DFT results

According to B3LYP-D4/C-PCM with no outer waters, [Rh(C$_{2}$H$_{3}$O$_{2}$)(H$_{2}$O)$_{5}$]2+ in water (octahedral, singlet, ligand bound by 1 carboxyl O; ligand, in any protonation state: acetate) has a Rh–O_carboxyl bond distance of 1.996 Å, a shortest Rh–O$_{w}$ bond distance of 2.030 Å and a longest Rh–O(H2O) bond of 2.086 Å.